DFT results

- PH3 adsorbed on bare MgO(100), coverage 0.71 per nm², intact: RPBE-D3//r²SCAN+rVV10 (remark: not checked against measurements) E_slab+ads − E_slab − E_ads,free -0.37 eV
- Cl on a grain-boundary Al site in L12 Al3Sc (Σ11 symmetric tilt, plane (113), axis [1-10]), 1.11 nm² per solute atom: RPBE (remark: not checked against measurements) Rice-Wang embrittlement energy per solute atom, signed negative for embrittlers and positive for cohesion enhancers, solute at its lowest-energy site on either fracture surface -2.39 eV
- elementary step CHNH* → HCN* + H* at the Ni/Si-terminated (111) surface of NiSi: harmonic transition-state theory on rev-vdW-DF2 (remark: this method missed its lab check on barriers) log10(k1/s⁻¹), forward step, T = 200 °C 0.3, log10(k1/s⁻¹), forward step, T = 300 °C 2.7, log10(k1/s⁻¹), forward step, T = 400 °C 4.4, log10 kb (s⁻¹ per site, unit coverages) at 300 °C -0.4
- 4H-silicon carbide, Te on the C site, 4H structure, k site of the C sublattice, defect charge +2: DFT (PBEsol) (remark: from a small supercell, whose images affect the defect strongly) distance between Te and its 3 nearest Si neighbours 2.34 Å, force constant k of the Te–Si stretch (3 nearest Si atoms) 15.2 eV/Å², distance between Te and its 4th closest Si neighbour 2.37 Å, spring constant along the line from tellurium to the 4th closest silicon atom 12.1 eV/Å²
- gaseous Ni(C2H4), name: (ethylene)nickel: ωB97X-D3(BJ) q_Hirshfeld(Ni) 0.13 e, Hirshfeld partial charge on the coordinated ethylene -0.13 e
- zinc blende Al0.75Sc0.25N with Lu on 4.17% of the cation sites, stress-free, one quasi-random Al34Sc12Lu2N48 cell: DFT (PBEsol) (remark: not checked against measurements) energy relative to the wurtzite phase 104.8 meV per formula unit
- decomposition of adsorbed Al(CH3CH(CH2)CH3)F2 to adsorbed AlF2 and CH3CH(CH2)CH3 on aluminum-terminated Al3Ti(110): RPBE//rev-vdW-DF2 (remark: an earlier saddle may be higher; no saddle was found on the path) barrier along the proposed path, relative to the adsorbed reactant 0.50 eV, Ea,app along the proposed path (gas-phase reactant as reference) -0.56 eV
- gallium zinc oxide (amorphous, 1 Ga per 5 Zn), O atom (bonded to 4 Zn at 1.93 to 2.02 Å), quenched, defect-free, sample ID 1: HSE06 on r²SCAN geometries (remark: such values missed their lab check; a learned potential made the glass) NQCC C_Q for ¹⁷O 1.68 MHz
- amorphous multicomponent oxide with In, Ga and Zn cations in a mole ratio of 2:1:1, O atom (neighbours Ga at 1.88 Å (which has 5 O), Zn at 1.95 Å (5 O), In at 2.06 Å (5 O)), quenched, defect-free, sample ID 2: LAK ΔSCF on r²SCAN geometries (remark: not checked against measurements; a learned potential made the glass) oxygen 1s core-level binding energy minus its mean value in the film without defects -0.62 eV
- I atom elimination from GeHI2 upon gas-phase electron capture to leave the GeHI⁻ anion: PBE0-D3(BJ)//ωB97X-D3(BJ) (remark: not checked against measurements) reaction threshold energy from thermochemistry at 0 K 0.01 eV
- bare amorphous HfO2 surface, ligand transfer O* + SiF4 → O-SiF3* + F*, which hands F to a top Hf atom (originally bonded to 5 O), in-plane supercell area: 1.19 nm2: ωB97M-V//r²SCAN+rVV10 (remark: not checked against measurements; one patch of a glass that a learned potential made) ΔE_rxn (separated reactants → product) -2.61 eV, ΔE_rxn (separated reactants → product, most favourable site found) -3.07 eV
- F-terminated bixbyite Y2O3(111) (3.1 F nm⁻²), reaction Y* + 3 F* + 3 Hhfac(g) → Y vacancy + Y(hfac)3(g) + 3 HF(g) at a top Y atom (originally bonded to 3 O and 3 F), in-plane supercell area: 1.94 nm2: rev-vdW-DF2//r²SCAN+rVV10 (remark: r2SCAN+rVV10 missed its lab check on which materials etch) overall reaction energy per atom removed 6.31 eV
- α-cristobalite SiO2(101) slab with single (Q3) silanols at a coverage of 4.9 nm⁻², O atom (in Cl3H2HfO3Si; bonded to H and Hf; accepting an H bond from O; one of 2 alike) of the adsorbed product of the step Hf-O-H* + SiCl4 → Hf-O-SiCl3* + HCl (earlier: HfCl4 binds at O-H and loses Cl as HCl, then H2O replaces the grafted group's Cl with OH, releasing HCl (three times)), at a coverage of 0.61/nm²: r²SCAN ΔSCF on r²SCAN+rVV10 geometries (remark: its lab check passed, but had no case like this; the product may have lower forms) O 1s binding energy (referenced to the vacuum level of the adsorbate-free surface, calibrated to one measured line) 537.89 eV, oxygen 1s core-electron binding energy shift (ΔCEBE) from the same level in the substrate -0.08 eV, initial-state part of BE(O 1s) − BE(substrate O 1s) -0.07 eV, final-state relaxation term in BE(O 1s) − BE(substrate O 1s) -0.01 eV
- atomic Si adsorbate/Mo(110) system: rev-vdW-DF2 (remark: this method missed its lab check) formation energy referenced to gas-phase SiH4 and H2 -1.16 eV
- gas-phase dissociative ionization e⁻ + HfEt → Hf + C2H5⁺ + 2 e⁻: B2GP-PLYP-D3(BJ)//ωB97X-D3(BJ) (remark: not checked against measurements; an atom's spin-orbit lowering may be too small) reaction threshold energy from thermochemistry at 0 K 10.82 eV
- gas-phase dissociative electron attachment e⁻ + MoMeCl2 → MoCl2⁻ + CH3: r²SCAN-D4//ωB97X-D3(BJ) (remark: not checked against measurements) reaction threshold energy from thermochemistry at 0 K 0.05 eV
- cyclo[CH(SiI3)CHCHCHCH] adsorbed on Si-terminated C49-TiSi2(021) (axes a < c < b): detailed balance with unit sticking on r²SCAN+rVV10//rev-vdW-DF2 (remark: the same calculation in rev-vdW-DF2 missed its lab check on binding energies) log10 of the rate constant for desorption in s⁻¹ at 200 °C 4.2, log10 of the rate constant for desorption in s⁻¹ at 300 °C 6.9, log10 of the rate constant for desorption in s⁻¹ at 400 °C 8.8
- alpha-Ga2O3 [R-3c], Mo on Ga's site, charge +3, no free-carrier scattering, averaged over directions: r²SCAN + T-matrix and Boltzmann transport (remark: this method missed its lab check on dopants that give free carriers; the defect's scattering is probably a little low; the change in the bonds probably reaches beyond the atoms calculated) critical defect concentration for a 10% drop in κL at room temperature 4.6e+19 cm⁻³, critical defect concentration for a 50% drop in κL at room temperature 7.9e+20 cm⁻³
- gas-phase dissociative ionization e⁻ + SiCpH → SiH⁺ + Cp + 2 e⁻: PBE0-D3(BJ)//ωB97X-D3(BJ) (remark: not checked against measurements) reaction threshold energy from thermochemistry at 0 K 11.20 eV
- gaseous CFBr, name: bromofluoromethylene: binary-encounter-Bethe (BEB) theory on Hartree-Fock orbitals with an ωB97M-V threshold (remark: not checked against measurements) total electron-impact ionization cross section at 100 eV 6.19 Å², total electron-impact ionization cross section at 200 eV 5.01 Å², total electron-impact ionization cross section at 500 eV 3.00 Å², total electron-impact ionization cross section at 1000 eV 1.83 Å²
- Ru at the Σ13 (431)[-111] STGB in fcc Cu, substitutional at a Cu site 1.6 Å from the GB plane, one solute per 0.98 nm²: DFT (r2SCAN) (remark: this method missed its lab check) segregation energy ΔE_seg from a bulk Cu substitutional site (negative if bound) 0.02 eV
- amorphous Al3O3N, reaction Al-N + H2O → Al-OH + H-N of one molecule with one Al-N bond, at one 1.78 Å bond picked as typical, with the attacked Al bonded to 2 O and 2 N, and the leaving N to 4 Al at angles of 94°, 110° and 116° to the bond: transition-state theory on r²SCAN+rVV10 (remark: not checked against measurements; a learned potential made the glass; other bonds change too; rough, as the saddle's unstable mode wasn't resolved; the attacked bond doesn't fully break; a higher saddle may lie on the way; no tunnelling or back reaction) common logarithm of the preexponential factor A in s⁻¹ (T = 25 °C, zero-point contribution included) 12.8, common logarithm of the preexponential factor A in s⁻¹ (T = 400 °C, zero-point contribution included) 13.0, common logarithm of the preexponential factor A in s⁻¹ (T = 900 °C, zero-point contribution included) 13.2
- TiN(111), with a full layer of NH in the places of the next N, reaction N-H* + InMe3 → N-InMe2* + CH4 (first ligand exchange), 0.93 nm² cell: r²SCAN+rVV10 interatomic distance of the newly created In-N bond in the reaction product 2.15 Å
- rutile GeO2 [P42/mnm], H on O's site: DFT (r2SCAN) unpaired-spin count for q = +1 0.0, unpaired-spin count for q = 0 1
- gaseous CH2FI, name: fluoroiodomethane: B2GP-PLYP-D3(BJ)//ωB97X-D3(BJ) (remark: not checked against measurements; not a one-electron transition, so may not be a spectrum's first strong band) VDE of the anion (dissociated into weakly bound fragments) 3.16 eV
- wurtzite Ga0.75Sc0.25N with Lu on 2.08% of the cation sites, stress-free, one quasi-random Ga35Sc12LuN48 cell, single domain: hybrid DFT (HSE06) (remark: the same calculation in r2SCAN+rVV10 missed its lab check) piezoelectric strain constant d33 8.9 pm/V, piezoelectric strain constant d31 -3.5 pm/V, piezoelectric strain constant d15 -3.2 pm/V, effective thin-film piezoelectric constant d33,f, clamped in plane, along c 5.72 pm/V
- F adatom on free-standing monolayer GaS: hybrid DFT (HSE06) (remark: the same atoms are lower as another defect; such sites, shapes and spins missed their lab check) Bader net charge on fluorine in charge state 0 -0.74 e, total magnetic moment (spin only) in charge state -1 0.0 μ_B, nearest-neighbor F–Ga distance in charge state -1 1.77 Å, F atom height h relative to the outer atomic plane of the sheet at charge -1 2.24 Å, Bader net charge on fluorine in charge state -1 -0.76 e
- hcp Ru(0001) / 14.7 O atoms per nm² / CsCl-type NiAl(110) junction, ordered bottom → top, 13:7 lateral supercell, strained ≤1.1%, close-packed directions in parallel: DFT (r2SCAN) (remark: an idealized interface; a lower structure may exist) mean net Bader charge on interlayer O -1.65 e, d_min(O-Al) 1.77 Å, d_min(O-Ni) 1.91 Å, d_min(O-Ru) 2.16 Å
- trigonal tellurium, Cu interstitial defect, atoms exchanged with reservoirs of the pure elements: r²SCAN+rVV10 with HSE06 band edges (remark: an unsure finite-size correction; a lower state may be missing; not checked against measurements) formation energy with the Fermi level at midgap 0.66 eV, defect charge state q (EF at midgap) 1 e
- an isolated pair of neutral H and Sc atoms, lowest electronic state found: scalar-relativistic r²SCAN energy of the second-lowest electron configuration found relative to the lowest at r = 0.25 Å 0.09 eV, energy of the second-lowest electron configuration found relative to the lowest at r = 0.3 Å 0.04 eV, energy of the second-lowest electron configuration found relative to the lowest at r = 0.35 Å 0.01 eV, energy of the second-lowest electron configuration found relative to the lowest at r = 0.4 Å 0.04 eV, energy of the second-lowest electron configuration found relative to the lowest at r = 0.45 Å 0.12 eV, energy of the second-lowest electron configuration found relative to the lowest at r = 0.5 Å 0.25 eV
- Pt(111) (clean surface), ordered monolayer of the thiol C12H10S (R-SH → RS* + ½ H2, R = biphenyl-4-yl), areal density 3.75 nm⁻², 1-molecule supercell: rev-vdW-DF2 (remark: this kind of calculation missed its lab check) z_max(molecules) − z_max(uncoated surface), excluding H atoms 8.3 Å
- SrTiO3 perovskite, single-domain I4cm film, (001) orientation, biaxial strain of -2%, a ≤ b in pseudocubic notation, fixed cell at 0 K: DFT-LDA (remark: the same calculation in r2SCAN+rVV10 missed its lab check; seems to include a switch that may be irreversible; the cell is polar, so this may be a frozen ferroelectric's response; omits the quantum motion that keeps real SrTiO3 non-polar) out-of-plane dielectric constant between fields of ±1 MV/cm 271, change in out-of-plane polarization from 0 to 1 MV/cm, for the stiffer sign of the field 5.96 μC/cm2, stored energy density U (E = 1 MV/cm, out of plane, stiffer polarity) 2.70 J/cm³